Computed values

compound  system  theory  remark  removal energy (at the easiest site found, with any ligands taken from the surface) [eV]
Br adsorbed on clean Si(111)-2×2 (adatom and rest-atom structure), 10.4 atoms/nm²  removal of one surface atom as SiBr2(g), cell area 1.53 nm²  HSE06//r2SCAN+rVV10  not checked against measurements; a rebuilt layer, which a real surface needn't reach; an upper bound  1.33
N-covered Rh(111) at a coverage of 12.1 N atoms/nm², starting from the clean surface  removal of one surface atom as Rh(g), cell area 0.75 nm²  RPBE//r2SCAN+rVV10  not checked against measurements; a rebuilt layer, which a real surface needn't reach; an upper bound; r2SCAN+rVV10's magnetism here may be an artefact  5.73
diamond(100)-(2×1), with one H on each dimer atom, after adsorbing 15.8 O per nm²  removal of one surface atom as CO2(g), cell area 1.01 nm²  rev-vdW-DF2//r2SCAN+rVV10  not checked against measurements; an upper bound  2.53
S-adsorbed ZrN(100) (θ = 9.5 S/nm², initially adsorbate-free surface)  removal of one surface atom as Zr(g), cell area 0.84 nm²  r2SCAN+rVV10  not checked against measurements; a rebuilt layer, which a real surface needn't reach; an upper bound; the slab may be too thin  11.66